DFT results

- Ti₉Al₃C₂N (P3̄m1, no. 164), -3.6% (101̄0) biaxial strain, out-of-plane dimension fixed: DFT (r2SCAN) near-Fermi-level density of states (DOS, window half-width ≈ 0.4 eV) 0.661 states/eV per atom, E_strained − E_unstrained 49.12 meV/atom, average in-plane stress (tensile positive) -16.48 GPa